{"compound": "nickel tungstate", "space_group": "P2/c, #13", "system": "Se dopant on an O site (Se_O) (next to 1 Ni and 2 W), 1 in every 16 substituted", "method": "GGA-PBEsol", "remark": "not the ground state", "energy of substitution [eV]": 4.7}
{"compound": "silicon carbide", "space_group": "P3m1, #156", "system": "Ir dopant on a Si site (Ir_Si) (site 5 of 5), 1 in every 20 substituted", "method": "vdW-DF-cx", "remark": "doubtful", "net spin magnetization integrated over the cell [μB]": 0.500, "largest atomic spin magnetic moment [μB]": 0.194}
{"compound": "La3Pt2AuIn3", "space_group": "P-62m, #189", "method": "r2SCAN+rVV10", "density of states N(E) averaged over approximately E_F ± 0.4 eV [states/eV per atom]": 0.572}
{"compound": "SnGeHf2Br12", "space_group": "C2/m", "method": "WC", "remark": "doubtful: it includes the strain energy of another functional's geometry", "enthalpy of formation [eV per atom]": -1.2}
{"compound": "wolframite-type nickel molybdate", "space_group": "P2/c, #13", "system": "Pd dopant on a Ni site (Pd_Ni), 1 in every 4 substituted", "method": "r²SCAN", "remark": "doubtful: a missing or small moment may come from starting with too little spin, or none", "doped-site bond distance d_avg, averaged over the 6 nearest neighbours [Å]": 2.105}
{"compound": "(11-20)-oriented InGa2N2As surface", "space_group": "P3m1, #156", "system": "7.1 Å thin film", "method": "HSE06", "remark": "doubtful: it includes the strain energy of another functional's geometry", "surface energy σ [J m⁻²]": 0.5}
{"compound": "(010)-oriented MgZnS2 surface", "space_group": "Pmc21, #26", "system": "6.8 Å thin film", "method": "PBEsol+D3", "remark": "doubtful: it includes the strain energy of another functional's geometry", "surface energy σ [J m⁻²]": 0.8}
{"compound": "Zr3Ni4BiAsSb2", "space_group": "I222, #23", "method": "r²SCAN", "electron effective mass [m_0]": 0.46}
{"compound": "BeZnSi2P4", "space_group": "I-4, #82", "system": "Bi dopant on a Zn site (Bi_Zn), 1 in every 5 substituted", "method": "r²SCAN", "unit-cell parameter a [Å]": 5.283, "cell parameter along the c axis [Å]": 10.42, "doped-site bond distance d_avg, averaged over the 4 nearest neighbours [Å]": 2.697, "relative variation of the volume per atom [%]": 2.404}
{"compound": "Ga2AlN2P", "space_group": "Imm2, #44", "method": "GAM", "calculated lowest direct band-gap energy E_dir [eV]": 0.695}
{"compound": "SrPtH4", "space_group": "Immm, #71", "system": "neutral H-site vacancy (V_H), periodic cell with 36 atoms", "method": "r²SCAN", "calculated largest energy gap near the Fermi level [eV]": 1.175, "calculated energy of the lowest unoccupied state relative to the highest occupied state [eV]": 0.608}
{"compound": "Ba2Ag", "space_group": "I4/mmm", "system": "(101) surface, 11.7 Å film", "method": "N12", "electron work function [eV]": 2.1}
{"compound": "PbCN2", "space_group": "Pnma", "system": "sheet, 2 layers", "method": "LDA", "calculated lowest direct band-gap energy E_dir [eV]": 1.965}
{"compound": "InAl3PSb3", "space_group": "Pmm2, #25", "system": "neutral Sb-site vacancy (V_Sb) (site 3 of 3), periodic cell with 32 atoms", "method": "GGA-PBEsol", "remark": "doubtful", "net spin magnetization integrated over the cell [μB]": 0.408, "largest atomic spin magnetic moment [μB]": 0.026}
{"compound": "RuPtNi2Al4", "space_group": "P4mm", "system": "(110) surface, 10.6 Å film", "method": "GGA-PBEsol", "density of states N(E) averaged over approximately E_F ± 0.2 eV [states/eV per atom]": 0.452}
{"compound": "hexagonal LiO", "space_group": "P63/mmc", "system": "Re substituting for Li (site 1 of 2), 1 in 16", "method": "LDA", "remark": "doubtful: it includes the strain energy of another functional's geometry", "energy of substitution [eV]": -4.6}